Computed values

Ru (Fm-3m), in tension along [210], other stresses relaxed / DFT-r2SCAN (remark: past the first instability in r2SCAN) / relative change in volume ΔV/V_0 under 7.5% tensile strain: 3.6 % / relative change in volume ΔV/V_0 under 10% tensile strain: 4.8 % / relative change in volume ΔV/V_0 under 12.5% tensile strain: 6.1 % / relative change in volume ΔV/V_0 under 15% tensile strain: 7.2 % / relative change in volume ΔV/V_0 under 16.1% tensile strain: 7.5 % / relative change in volume ΔV/V_0 under 17.5% tensile strain: 7.9 %